First-principles data

The (010) surface of Sc7Co2S2 (Imm2) (20.3 Å film) was studied in GGA-PBEsol, where its work function φ equals 3.89 eV.

Within GGA-PBEsol, the (10-10) facet of W2Nb (P-3m1, No. 164) (7.8 Å thick film) is found to have a work function φ of 4.03 eV.

Within GGA-PBEsol, the (100) surface of Sc2ZrIn (I4/mmm) (10.9 Å film) is found to have a work function φ of 3.52 eV.

A (100) film of CeCoGeH (about 10 Å thick, with Y for the outermost Ce) was studied in r²SCAN, where its work function φ equals 3.69 eV.

The (010) facet of InSc3Mg (Cmcm, No. 63) (10.3 Å thick film) was studied in BEEF-vdW, where its work function φ equals 3.34 eV.

Within r²SCAN, the (110) facet of Al5RhIr4 (P4/mmm, No. 123) (8.5 Å thick film) is found to have a work function φ of 5.13 eV.

The (0001) surface of Fe4CoGa2 (R-3m) (5.8 Å film) was studied in r²SCAN, where its work function φ equals 3.92 eV.

The (100) surface of YRh2B2C (I4/mmm) (7.5 Å film) was studied in HSE (remark: doubtful), where its work function φ equals 4.26 eV.

Within SOGGA, the (010) surface of CaPdGe (P21/c) (11.4 Å film) is found to have a work function φ of 3.48 eV.

Within HISS, the (001) facet of AlAu5Pd6 (Immm, No. 71) (18.7 Å thick film) is found to have a work function φ of 5.10 eV.

Within HSE, the (010) surface of NiCu4Al2 (Cm) (3.6 Å film) is found to have a work function φ of 4.36 eV.

Within GGA-PBEsol, a slab cut parallel to the (0001) plane of Pb3Ba (t ≈ 14 Å, outermost Pb atoms replaced with Sn) is found to have a work function φ of 3.32 eV.

Within HSE, the (010) facet of TlHg2WF6 (Immm, No. 71) (7.8 Å thick film) is found to have a work function φ of 3.98 eV.

Within LDA, an atomically thin sheet of NbAsSe5 (remark: doubtful: the k-mesh, or the interpolation on it, may be too coarse) is found to have a work function φ of 4.97 eV.

An atomically thin sheet of TaTe2 (R3m, No. 160) (2 ML) was studied in HSE06+D3(BJ), where its work function φ equals 5.09 eV.

The (110) surface of MgTiIrGa (F-43m) (15.3 Å film) was studied in HSEsol+SOC, where its work function φ equals 4.01 eV.

A (110) film of TiV2Mo (about 9 Å thick) was studied in HSE, where its work function φ equals 4.66 eV.

The (100) facet of GaZnTiHf (I-4m2, No. 119) (6.2 Å thick film) was studied in HSE, where its work function φ equals 3.89 eV.

Within r2SCAN+SOC, the (100) facet of InPt4 (I4/m, No. 87) (12.5 Å thick film) is found to have a work function φ of 5.02 eV.

The (110) facet of AlCoRh2 (Fm-3m, No. 225) (8.3 Å thick film) was studied in HSE, where its work function φ equals 4.70 eV.

Within BEEF-vdW, the (11-20) facet of AuCaAs (P-6m2, No. 187) (10.8 Å thick film) is found to have a work function φ of 4.04 eV.

The (100) facet of Cu3Ge (I4/mmm, No. 139) (7.3 Å thick film) was studied in r²SCAN, where its work function φ equals 4.56 eV. As measured, Cu3Ge (Pmmn) has a work function of 4.47 eV (epitaxial film on sapphire, average value, Kelvin probe force microscopy).

An atomically thin sheet of NiMnS4 (C2/m, No. 12) (1 ML) was studied in LDA, where its work function φ equals 6.05 eV.

The (11-20) surface of MgZnIn (P-6m2) (13.9 Å film) was studied in r2SCAN+SOC, where its work function φ equals 4.13 eV.

The (110) facet of Y3Te2Se (I4/mmm, No. 139) (8.9 Å thick film) was studied in GGA-PBEsol, where its work function φ equals 2.77 eV.

The (100) facet of Sn3Au3K (Pmmn, No. 59) (11.6 Å thick film) was studied in r²SCAN, where its work function φ equals 3.87 eV.

Within GGA-PBEsol, the (11-20) facet of CuNbSe2 (P63mc, No. 186) (7.0 Å thick film) is found to have a work function φ of 4.49 eV.

The (100) facet of RuTa4 (I4/m, No. 87) (3.6 Å thick film) was studied in mBEEF, where its work function φ equals 4.05 eV.

Within r²SCAN, the (100) facet of SnZrHf (P4/nmm, No. 129) (6.1 Å thick film) is found to have a work function φ of 3.95 eV.

The (10-11) surface of Co2ZnSn4 (R-3m) (7.2 Å film) was studied in HISS (remark: doubtful), where its work function φ equals 4.68 eV.

Within GGA-PBEsol, the (110) facet of SnCu2LaSb (P4/nmm, No. 129) (8.8 Å thick film) (remark: doubtful: the cells may differ in a second way, such as a distortion that only some of them made, so their differences needn't come from the stated change) is found to have a work function φ of 3.92 eV.

Within vdW-DF, the (110) facet of Al2MnCr (P4mm, No. 99) (8.2 Å thick film) is found to have a work function φ of 4.38 eV.